Formula; Space group; System; Theory; Remark; Result
D022 TaPd3; -; Si substitutional on Pd (Si_Pd) (site 1 of 2), 1-in-27 replacement; DFT-PBEsol; -; DOS within ~0.4 eV of EF 0.402 states/eV per atom
MnGa2S3Te; P1; neutral Ga-on-Te antisite, 35-atom cell, from the pure elements; DFT-PBEsol; -; E_f 1.63 eV
Ni2GeO4; Fd-3m; Se substituting for Ge, 1 in 8; TM; -; "calculated maximum gap around the Fermi energy 0.848 eV; calculated HOMO-LUMO gap 0.848 eV"
Ti2Ag5(110); I4/mmm, no. 139; 6.1 Å slab; hybrid DFT (HSE06); -; WF 4.02 eV
MgAg2Sn; P4/mmm, no. 123; Pb substitutional on Sn (Pb_Sn), 1-in-8 replacement; hybrid DFT (HSE06); -; energy of substitution 0.25 eV
V2Se; P4/nmm, no. 129; 2D slab, thickness of 3 layers; HSE06+D3(BJ); -; DOS within ~0.2 eV of EF 0.566 states/eV per atom
USeTe(110); Pnma, no. 62; 3.7 Å slab; DFT-PBEsol; -; electron affinity (EA) 4.67 eV
IrCo; P-6m2, no. 187; -; hybrid DFT (HSE06); doubtful: it includes the strain energy of another functional's geometry; formation enthalpy -0.03 eV atom⁻¹
AuCoF6; P-1; sheet, 3 layers; hybrid DFT (HSE06); -; calculated VBM–CBM gap 3.24 eV
Zr6RhBi2; P-62m; Pb substituting for Bi, 1 in 6; DFT (LDA); doubtful: it includes the strain energy of another functional's geometry; energy of substitution 0.50 eV
Zr2RuGe2; P4/mbm, no. 127; neutral Ru self-interstitial (Ru_i), 30 atoms/cell; hybrid DFT (HSE06); -; DOS within ~0.4 eV of EF 0.290 states/eV per atom
TiNbAl6(010); C2/m, no. 12; 5.7 Å slab; DFT-PBEsol; -; calculated VBM–CBM gap 0.00 eV
Mn3P; Cmcm; (001) surface, 6.9 Å film; DFT-PBEsol; "not the ground state; doubtful"; "DOS within ~0.2 eV of EF 1.008 states/eV per atom; spin polarization ratio near the Fermi energy -5.65 %; largest atomic spin magnetic moment 2.866 Bohr magnetons"
Co2Cu5; C2/m; (100) surface, 8.2 Å film; HSE12s; -; calculated VBM–CBM gap 0.00 eV
Cu2SnBi(10-10); P-3m1, no. 164; 7.3 Å slab; DFT (r2SCAN); -; WF 4.34 eV
palladium triphosphide; Im-3, no. 204; As substitutional on P (As_P), 1-in-24 replacement; TM; -; DOS within ~0.4 eV of EF 0.394 states/eV per atom